Calculated properties

Q: What does PBEsol give for the (010) face of Al₂Fe₃ (Fdd2) (film thickness 9.2 Å)?
A: The magnetic moment is 1.23 μB per atom.

Task: estimate the v2-sregTM result for Co₅Cu₂ (C2/m).
Answer: magnetic moment 1.19 μB per atom

Task: estimate the TM result for the (100) face of NiPt₂Zn (I4/mmm) (film thickness 5.8 Å).
Answer: magnetic moment 0.25 μB per atom

Task: estimate the HISS result for the (100) face of BaFeSi₃ (I4mm) (film thickness 12.7 Å).
Answer: magnetic moment 0.47 μB per atom

Q: What does WC give for Ga₄HfTiZr₄ (P4/m)?
A: The magnetic moment is 0.17 μB per atom.

Q: What does LDA give for the (100) face of FeHf₄ (I4/m) (film thickness 3.8 Å)?
A: The magnetic moment is 0.33 μB per atom.

Task: estimate the HSE12s result for a (100) film of Co₃Si (roughly 8 angstroms thick).
Answer: magnetic moment 1.47 μB per atom

Task: estimate the HISS result for the (110) face of elpasolite CrF₆K₂Na (film thickness 11.7 Å).
Answer: magnetic moment 0.30 μB per atom

Q: What does PBEsol give for the (101) surface of MnAl (I41/amd) (6.6 Å film)?
A: The magnetic moment is 1.48 μB per atom.

Task: estimate the r2SCAN result for the (010) face of IrNi₅ (Amm2) (film thickness 7.6 Å).
Answer: magnetic moment 0.82 μB per atom

Task: estimate the r²SCAN+rVV10 result for BaFeMnP₂ (I4̄m2).
Answer: magnetic moment 1.09 μB per atom

Q: What does vdW-DF-cx+SOC give for the (100) surface of CaCo2Sn2 (I4/mmm) (6.3 Å film)?
A: The magnetic moment is 0.36 μB per atom.

Q: What does BEEF-vdW give for the (100) face of P₂PrRu₂ (I4/mmm) (film thickness 8.1 Å)?
A: The magnetic moment is 0.45 μB per atom.

Task: estimate the WC result for a (11-20) film of CrLiSe₂ (parent-cubic {110} orientation, with a thickness of about 7 Å).
Answer: magnetic moment 0.75 μB per atom

Task: estimate the PBEsol result for the (100) face of Mn₂Si₂Y (I4/mmm) (film thickness 3.8 Å).
Answer: magnetic moment 1.07 μB per atom

Task: estimate the rVV10 result for Pt₂SSe₅V (Cm).
Answer: magnetic moment 0.12 μB per atom